Computed values

Q: What does evGW@r²SCAN give for SnTeS₄ (space group P2/m) ([100], [010] shear strain component = +4.5%)?
A: The computed lowest direct band-gap energy E_dir is 1.897 eV.

Task: estimate the r²SCANh result for KAuCdS₂ (space group P2/c) (uniaxial strain ∥ [100]: +1%).
Answer: computed lowest direct band-gap energy E_dir 3.368 eV